Calculated properties

Q: What does AM05 give for Pt2 Ta1 V1 (space group P4/mmm) (remark: doubtful: it includes the strain energy of another functional's geometry)?
A: The energy relative to the composition-weighted average of VPt and TaPt in their P4/mmm forms is -8.961 meV/atom.